DFT results

[r²SCAN] monoclinic Pb4Sn4Se3Te5 (Cm), neutral selenium-on-tellurium antisite defect (SeTe) (site 1 of 4), 32-atom cell: mean outward shift of the defect site's first shell of neighbours = -0.082 Å, largest shift of a host atom = 0.150 Å
[r²SCAN] rhombohedral BiInF6 (R-3), neutral indium vacancy (VIn), 32-atom cell: mean outward shift of the defect site's first shell of neighbours = 0.273 Å, largest shift of a host atom = 0.291 Å
[HSE06] monoclinic MnSe2O5 (C2/c), neutral manganese vacancy (VMn), 32-atom cell: mean outward shift of the defect site's first shell of neighbours = 0.208 Å, largest shift of a host atom = 0.425 Å
[r²SCAN] trigonal W2AgCuAl8 (P312), neutral tungsten vacancy (VW) (next to 9 Al and 3 Cu), 36-atom cell: mean outward shift of the defect site's first shell of neighbours = 0.038 Å, largest shift of a host atom = 0.154 Å
[r²SCAN] Nb2Cr (I4/mmm), neutral Nb vacancy, 27-atom cell: mean outward shift of the defect site's first shell of neighbours = -0.031 Å, largest shift of a host atom = 0.145 Å
[r²SCAN] rhombohedral Rh3Ga4 (R-3m), neutral gallium vacancy (VGa) (11-fold site), 28-atom cell: mean outward shift of the defect site's first shell of neighbours = -0.013 Å, largest shift of a host atom = 0.093 Å
[r²SCAN] tetragonal SrTaNO2 (I4cm), neutral oxygen vacancy (VO), 40-atom cell: mean outward shift of the defect site's first shell of neighbours = -0.008 Å, largest shift of a host atom = 0.084 Å
[r²SCAN] monoclinic Ru3Pd2Ni3Ge8 (Pm), neutral germanium-on-nickel antisite defect (GeNi) (site 2 of 3), 32-atom cell: mean outward shift of the defect site's first shell of neighbours = 0.154 Å, largest shift of a host atom = 0.222 Å
[r²SCAN] Pd8AuSn2 (Immm), neutral Pd vacancy (next to 2 Au, 8 Pd and 2 Sn), 33-atom cell: mean outward shift of the defect site's first shell of neighbours = -0.035 Å, largest shift of a host atom = 0.077 Å
[r²SCAN] CaLa5Au6 (C2/m), neutral Au vacancy (next to 6 Au, 2 Ca and 6 La), 24-atom cell: mean outward shift of the defect site's first shell of neighbours = -0.027 Å, largest shift of a host atom = 0.129 Å
[r²SCAN] hexagonal CaZnPH (P63mc), neutral zinc vacancy (VZn), 32-atom cell: mean outward shift of the defect site's first shell of neighbours = 0.191 Å, largest shift of a host atom = 0.191 Å
[r²SCAN] WPd6Zn (P4/mmm), neutral Pd vacancy (next to 8 Pd, 2 W and 2 Zn), 32-atom cell: mean outward shift of the defect site's first shell of neighbours = -0.052 Å, largest shift of a host atom = 0.122 Å
[r²SCAN] cubic Cs2CdNiF6 (Fm-3m), neutral cesium vacancy (VCs), 30-atom cell (remark: not the ground state): mean outward shift of the defect site's first shell of neighbours = 0.024 Å, largest shift of a host atom = 0.104 Å
[r²SCAN] orthorhombic Ba2ZnS3 (Pnma), neutral sulfur vacancy (VS) (site 2 of 3), 48-atom cell: mean outward shift of the defect site's first shell of neighbours = -0.095 Å, largest shift of a host atom = 0.116 Å
[r²SCAN] HfZrTiN3 (P2/m), neutral Ti vacancy (site 1 of 2), 24-atom cell: mean outward shift of the defect site's first shell of neighbours = 0.107 Å, largest shift of a host atom = 0.108 Å
[r2SCAN+D3(BJ)] monoclinic Ga4TeSe3 (P21/m), neutral selenium-on-gallium antisite defect (SeGa) (site 1 of 4), 32-atom cell: mean outward shift of the defect site's first shell of neighbours = 0.235 Å, largest shift of a host atom = 0.870 Å
[HSE06] rhombohedral YAlO3 (R-3c), neutral aluminum vacancy (VAl), 40-atom cell: mean outward shift of the defect site's first shell of neighbours = 0.100 Å, largest shift of a host atom = 0.467 Å
[r²SCAN] triclinic Ba2GaSnP (P-1), neutral barium vacancy (VBa) (3-fold site), 30-atom cell: mean outward shift of the defect site's first shell of neighbours = 0.085 Å, largest shift of a host atom = 0.136 Å
[r²SCAN] monoclinic Ga3PAs2 (Pm), neutral arsenic vacancy (VAs) (site 1 of 4), 24-atom cell: mean outward shift of the defect site's first shell of neighbours = -0.118 Å, largest shift of a host atom = 0.377 Å
[r²SCAN] tetragonal Ir3CuAl4 (P4/mmm), neutral iridium vacancy (VIr) (site 2 of 2), 32-atom cell: mean outward shift of the defect site's first shell of neighbours = -0.096 Å, largest shift of a host atom = 0.110 Å
[r²SCAN] triclinic Ga6PAs2Sb3 (P1), neutral gallium vacancy (VGa) (site 6 of 6), 24-atom cell: mean outward shift of the defect site's first shell of neighbours = -0.205 Å, largest shift of a host atom = 0.510 Å
[HSE06] monoclinic Zn4HfSnO8 (P2/m), neutral oxygen vacancy (VO) (next to 1 Hf and 2 Zn), 28-atom cell: mean outward shift of the defect site's first shell of neighbours = -0.157 Å, largest shift of a host atom = 0.327 Å
[r²SCAN] monoclinic Y6AsSb5 (C2/m), neutral antimony vacancy (VSb) (site 1 of 3), 36-atom cell: mean outward shift of the defect site's first shell of neighbours = 0.037 Å, largest shift of a host atom = 0.086 Å
[r²SCAN] trigonal Ba3ScNb2O9 (P-3m1), neutral barium vacancy (VBa) (site 2 of 2), 45-atom cell: mean outward shift of the defect site's first shell of neighbours = 0.076 Å, largest shift of a host atom = 0.088 Å